Simulation summary

bare monoclinic ZrO2(-111), ordered monolayer of the carboxylic acid C8H8O2 (R-COOH → RCOO* + H*, R = benzyl, H* on a surface anion) | BEEF-vdW on rev-vdW-DF2 geometries (remark: this kind of calculation missed its lab check) | preferred areal density based on per-molecule energy (2.25 versus 4.51): 2.25 molecules/nm²
alpha-quartz SiO2 in P3221, Al on Si's site next to interstitial H, net spin 0 μB at charge 0 and 1 μB at charge -1 | HSE (remark: one charge is never the lowest (negative U); such energies were too low in their lab check) | E_abs for electron photoemission to the conduction band from q = -1 (vertical): 6.31 eV | photon energy of vertical emission on hole capture at charge -1, if radiative: 1.51 eV
LiF(100), ligand transfer F* + AlCl2(CH3) → Cl* + AlFCl(CH3), which hands Cl to a top Li atom (originally bonded to 5 F), 1.18 nm² cell | r2SCAN+rVV10 (remark: not checked against measurements) | binding energy of the reactant on the surface before reaction (negative if bound): -1.67 eV | reaction energy ΔE = E(separated products) − E(separated reactants): 0.05 eV | reaction energy from the separated reactants to the adsorbed products, before desorption: -1.64 eV | desorption energy of the volatile product: 1.69 eV
CHCCHO(a) → CHCCO(a) + H(a) on the Rh(100) facet | optB88-vdW//rev-vdW-DF2 (remark: not checked against measurements) | energy change of the surface reaction, each species adsorbed on its own: 0.00 eV
Ir(111) (clean), band of the symmetric Ir-O stretch of O bonded to three Ir (one mode per cell) at the reacting site after the step RuO4 → RuO3* + O*, cell area 1.0 nm² | r2SCAN+rVV10 (remark: such values missed their lab check in r2SCAN+rVV10; the product may have lower forms) | harmonic normal-mode frequency: 536 cm-1
4H-carborundum, interstitial nitrogen adjacent to a substitutional titanium impurity at the silicon site, 4H polytype, charge +2, spin 1/2, on the quasi-cubic site of Si, about Cs symmetry, nucleus: C with 1 N at 1.26 Å, 2 Si at 1.90 Å and 1 Ti at 2.79 Å, 1.26 Å from the atom with the most spin | r2SCAN on HSE06 geometries | net spin within the atom's Voronoi cell: 0.105 electrons
amorphous In-Ga oxide (In:Ga = 1:5), Ga atom (bonded to 5 O at 1.91 to 2.00 Å), defect-free, quenched sample 6 | r2SCAN with semicore states (remark: such values missed their lab check; a learned potential made the glass) | quadrupole interaction constant C_Q of the ⁷¹Ga nucleus: 15.4 MHz
amorphous GeS2, reaction Ge-S + H2 → Ge-H + H-S of one molecule with one Ge-S bond, at one 2.33 Å bond picked for a low transition state, with the attacked Ge bonded to 4 S, and the leaving S to 3 Ge at angles of 76° and 81° to the bond | rev-vdW-DF2 on r2SCAN+rVV10 geometries (remark: barely checked against measurements; a learned potential made the glass; probably about 0.2 eV too low, to judge by coupled cluster on molecules; a higher saddle may lie on the way) | transition-state energy relative to the gas-phase molecule and pristine glass: 0.61 eV | reaction barrier measured from the molecule's most stable state beside the bond: 0.66 eV
the gas-phase protolysis Ta(CH3O)4(OH) + H2O → Ta(CH3O)3(OH)2 + CH3OH | ωB97X-D3(BJ) | length of the reacting Ta–O bond in the first reactant: 1.90 Å | Mayer bond order (MBO) of the reactive Ta–O bond in the first reactant: 1.09 | Ta Hirshfeld charge (first reactant): 0.87 e | r(H-O) for the reacting bond of reactant 2: 0.96 Å | Mayer bond index for the H-O bond that reacts in the second reactant: 1.00
As2Se3 with an amorphous structure, reaction As-Se + HF → As-F + H-Se of one molecule with one As-Se bond, scission of a representative 2.4 Å bond, with 3 Se around the attacked arsenic and 2 As subtending 100° at the leaving selenium | r2SCAN on r2SCAN+rVV10 geometries (remark: barely checked against measurements; a learned potential made the glass; probably about 0.2 eV too low, to judge by coupled cluster on molecules; the highest of 2 saddles) | transition-state energy relative to the gas-phase molecule and pristine glass: 1.19 eV | reaction barrier measured from the molecule's most stable state beside the bond: 1.45 eV
a free-standing (001) film of 6 cation layers cut from polar orthorhombic (Pca21) HfO2, polar axis c, with 1 H2O taken up on each face per 26 Å² cell, faces named by its polarization as cut | HSE06 on r2SCAN+rVV10 geometries (remark: not checked against measurements; the film left that phase as it relaxed, and what it became depends on the search; sensitive to the arrangement of H) | difference in vacuum energy level, positively poled face minus negatively poled face: -0.48 eV
Co substituting for Ni at the Σ3 (111)[1-10] symmetric tilt grain boundary in CsCl-type NiAl, with 7.04 solute atoms per square nanometre | LDA + Landauer transport (remark: the same calculation in r2SCAN missed its lab check on pure metals' clean boundaries; what a magnetic solute adds depends strongly on the functional; the functionals differ on the solute's moment; may not be converged; its magnetic state is unsure) | specific resistance of the spin-up channel: 1.82 fΩ m² | spin-down areal resistance: 1.82 fΩ m²
anatase TiO2:Sb (I41/amd) with Sb_Ti on 6.25% of Ti sites, 1.8×10²¹ cm⁻³, neutral dopants on a regular lattice, r2SCAN cell of the dopant-free crystal | r²SCAN (remark: the same calculation in HSE06 missed its lab check) | relative change in optical effective mass due to spin-orbit coupling for the undoped host with rigid bands at the same electron density: 0.0 %
β-trisilicon tetranitride, substitutional iron impurity at the silicon site, lowest-energy structure taken separately for each charge | HSE (remark: the supercell may bias an open shell's anisotropy; not checked against measurements) | Fermi level above E_V at which the stable charge state changes between -1 and -2, for a hydrostatic volume change of -1.5%: 3.774 eV | Fermi level above E_V at which the stable charge state changes between -1 and -2, for a hydrostatic volume change of +1.5%: 3.643 eV | CTL (-1/-2) referenced to the valence band edge, -2% in-plane biaxial strain on (001): 3.787 eV | CTL (-1/-2) referenced to the valence band edge, +2% in-plane biaxial strain on (001): 3.583 eV | (-1/-2) charge transition level above the VBM at -1% strain under uniaxial stress along [100], most favorable defect orientation: 3.713 eV | (-1/-2) charge transition level above the VBM at +1% strain under uniaxial stress along [100], most favorable defect orientation: 3.682 eV
additional ruthenium atom in the amorphous ZrSiO4 matrix, defect charge +4, E_F at mid-gap, mean over cells (lowest-energy site in each) | PBEsol on r2SCAN geometries (remark: not checked against measurements; a learned potential made the glass; this method may prefer other sites) | incorporation energy with respect to bulk Ru: 5.02 eV | dissolution energy with respect to a free Ru atom: -2.75 eV
rutile-phase GeO2 (space group P42/mnm) with 4.17% of the Ge atoms replaced by Nb (1.5×10²¹ cm⁻³), neutral dopants on a regular lattice, r2SCAN cell of the dopant-free crystal, SOC off | LAK on r2SCAN geometries (remark: not checked against measurements) | mean energy of the majority-spin Nb d level in the conduction band relative to the VBM: 4.20 eV | E_d,min − E_V for the majority-spin Nb d level in the conduction band: 3.98 eV | majority-spin Nb d band top in the conduction band, referenced to the valence band maximum: 4.41 eV | filling of the majority-spin Nb d level in the conduction band: 0.0 % | Nb-projected weight of the spin-majority Nb d states in the conduction band: 73 %
Co diffusion along the coincidence interface of Cu(111) with N-terminated TiN(111), matched at 4:3 surface cells, rotated by 30°, TiN strained by -2.4% and -2.4% | GGA-PBEsol (remark: the same calculation in r2SCAN missed its lab check; an idealized interface) | E_segr vs the solute in its ground-state site in bulk Cu (<0 = bound): -0.33 eV
non-crystalline In-Ga oxide of metal composition In:Ga = 1:1, In atom (with a share of the trapped electrons; neighbours O at 2.12, 2.14, 2.16, 2.18 and 2.20 Å; nearest metal Ga at 3.04 Å; 2.37 Å from the defect) at an O vacancy (charge 0; the missing O was bonded to 3 In and 1 Ga; nearest metals In at 1.7 Å, In at 2.0 Å, In at 2.4 Å, Ga at 2.4 Å and Ga at 3.4 Å) | LAK on r2SCAN geometries (remark: such values missed their lab check, which had only other elements; a learned potential made the glass) | C_Q(¹¹⁵In): 261 MHz | EFG tensor asymmetry: 0.21
diamond cubic elemental silicon in Fd-3m, interstitial nickel adjacent to an indium substitutional, lowest-energy structure taken separately for each charge | HSE | change in defect formation energy at -1.5% volumetric strain under hydrostatic deformation, charge state 0: 165 meV | change in defect formation energy at +1.5% volumetric strain under hydrostatic deformation, charge state 0: -161 meV | formation energy relative to the unstrained crystal at -2% biaxial strain in the (001) plane, most stable orientation, defect charge 0: 180 meV | formation energy relative to the unstrained crystal at +2% biaxial strain in the (001) plane, most stable orientation, defect charge 0: -316 meV | change in defect formation energy at -1% strain under uniaxial stress along [110] for charge state 0, most favorable orientation: 4 meV | change in defect formation energy at +1% strain under uniaxial stress along [110] for charge state 0, most favorable orientation: -83 meV
hexagonal La2O3 in P-3m1, N on O's site next to Zr on La's site, charge +1, spin 1/2, on the O site with 6 La at a mean 2.73 Å, about C1 symmetry, nucleus: La with 6 O at 2.36 to 2.81 Å and 1 N at 2.64 Å, 2.64 Å from the atom with the most spin | DD-PBE0 on HSE06 geometries (remark: this charge is never the stable one) | net spin within the atom's Voronoi cell: 0.039 electrons
bare Ge(111), with adatoms and rest atoms (2×2), etch step Cl2(g) → 2 Cl (each on 1 Ge) (Cl2 breaking its Cl-Cl bond), 1.66 nm² surface cell | r2SCAN+rVV10 (remark: not checked against measurements) | E(product) − E(separated reactants): -4.12 eV
c-boron nitride, nitrogen monovacancy adjacent to a substitutional magnesium impurity at the boron site, charge state +2 | r²SCAN (remark: such values missed their lab check) | N 1s binding-energy shift from the defect-free crystal in the initial-state approximation (average of 3 atoms 2.3 Å from the defect center): -0.56 eV | N 1s binding-energy shift from the defect-free crystal in the initial-state approximation (average of 6 atoms 2.6 Å from the defect center): 1.88 eV | N 1s binding-energy shift from the defect-free crystal in the initial-state approximation (average of 3 atoms 3.0 Å from the defect center): 1.91 eV
clean β-Ga2O3(010), ordered monolayer of the thiol C18H38S (R-SH → RS* + H*, R = octadecyl, H* on a surface anion), Γ = 1.46 molecules nm⁻², 1/cell | rev-vdW-DF2 (remark: this kind of calculation missed its lab check; such tilts were far too large; includes a rearrangement of the surface) | θ_tilt of the chains (vs surface normal): 75 °
wurtzite AlN with 12.5% In and 12.5% Y on the cation sublattice, cell relaxed to zero stress, single Al36In6Y6N48 SQS, all units switched together via the layered hexagonal phase | r2SCAN+rVV10 (remark: not checked against measurements) | polarization reversal barrier: 254.6 meV per formula unit | energy of the polarization-reversed state with respect to the starting state, for a fixed dopant arrangement: 1.1 meV per formula unit | ferroelectric polarization P_s along c, half of the total reversal 2P_s: 120.9 μC cm⁻²